Simulation summary

With r2SCAN+rVV10, we obtain for SbB$_3$N$_4$ [P$\bar{6}$m2] a density of states N(E) averaged over approximately E$_F$ ± 0.2 eV of 0.281 states/eV per atom.
Calculations on γ-MoC [P-6m2] (-1% uniaxial strain along [0001]) with DFT (LDA) yield a density of states N(E) averaged over approximately E$_F$ ± 0.2 eV of 0.209 states/eV per atom, an average Fermi velocity of 5.887 10⁵ m/s, a strain energy per atom of 2.913 meV atom⁻¹ and a uniaxial stress (+ tensile, − compressive) of -8.701 GPa.
Calculations on WCS [C2/m] (under 7.5 GPa) with rev-vdW-DF2 yield a density of states N(E) averaged over approximately E$_F$ ± 0.2 eV of 0.379 states/eV per atom.
With BLYP, we obtain for diiron carbide [Pnnm] (biaxially strained by -1.5% in the (100) plane) a density of states N(E) averaged over approximately E$_F$ ± 0.2 eV of 0.832 states/eV per atom, a spin polarisation of the electronic states near the Fermi level of -51.50 % and a largest atomic spin magnetic moment of 1.492 μB.
With DFT (PBE), we obtain for ZrTiSi2 [P21/m] (+1% biaxial strain in the (010) plane) a density of states N(E) averaged over approximately E$_F$ ± 0.2 eV of 0.332 states/eV per atom, a strain energy per atom of 2.595 meV atom⁻¹ and a half-trace of the in-plane stress tensor (compression negative) of 2.532 GPa.
With DFT (PBEsol), we obtain for Sr2HfTaO6 [I4/m] a density of states N(E) averaged over approximately E$_F$ ± 0.2 eV of 0.213 states/eV per atom.
Calculations on Cr$_2$FeRuN [P4/mmm] (biaxially strained by -1% in the (110) plane) with DFT (PBEsol) yield a density of states N(E) averaged over approximately E$_F$ ± 0.2 eV of 1.154 states/eV per atom, a strain energy per atom of 4.136 meV atom⁻¹ and a half-trace of the in-plane stress tensor (compression negative) of -6.412 GPa.
Calculations on Ta4WC5 [I4/m] (+3% uniaxial strain along [001]) with DFT (PBEsol) yield a density of states N(E) averaged over approximately E$_F$ ± 0.2 eV of 0.363 states/eV per atom.